A Cu atom occupying an In lattice site in ZB InP (total magnetization (μB): 2 for q = 0, 1 for q = -1) was studied in DD-r2SCAN (remark: such values missed their lab check), where its structural relaxation energy of the q = 0 state from the atomic positions of the q = -1 state equals 0.08 eV, its S_HR in charge state 0, from the geometry of charge state -1 equals 5.4, its 1D effective phonon energy ħΩ, charge 0, 0/-1 CCD equals 12 meV, its structural relaxation energy of the q = -1 state from the atomic positions of the q = 0 state equals 0.10 eV, its S_HR in charge state -1, from the geometry of charge state 0 equals 6.0 and its 1D effective phonon energy ħΩ, charge -1, 0/-1 CCD equals 13 meV.
One impact of a neutral 5 eV F atom on Cu(111) without adsorbates (incidence: normal, aim offset: 0.1 Å from the highest Cu, impact parameters: 0.10 Å (Cu, top) and 1.36 Å (Cu, 2.1 Å below top), slab: 0 K) was studied in r2SCAN molecular dynamics (remark: not checked against measurements; the total energy wasn't well conserved; one trajectory, not a mean), where its lateral kinetic energy of the reflected F (as it comes clear) equals 0.23 eV.
the reaction Ni(iPr-dad)2(g) + Al(CH3)3(g) + 3/2 H2(g) → NiAl(s) + 2 iPr-dad(g) + 3 CH4(g) (iPr-dad: 1,4-diisopropyl-1,4-diazabutadiene) was studied in ωB97M(2) with measured sublimation enthalpies and rev-vdW-DF2's formation energy of the solid (remark: the same calculation in ωB97M-V missed its lab check), where its Δ_rH(298 K) equals -2.49 eV.
An O atom (bonded to 1 Ga and 3 Zn; 3.57 Å from the defect) at an O vacancy with one H 3.6 Å away (charge -1; as H on metal; the missing O was bonded to 4 Zn; the metals nearest to the vacant site are Zn at 1.6 Å, In at 1.6 Å, Zn at 1.9 Å, Zn at 3.3 Å and Zn at 3.5 Å) in a-InGaZnO (In:Ga:Zn = 1:3:6) was studied in HSE06 on r2SCAN geometries (remark: such values missed their lab check; a learned potential made the glass; metals trap two of the electrons, and in HSE06 such forms are almost never as stable as charge +1), where its ¹⁷O quadrupole coupling constant (C_Q) equals 1.91 MHz.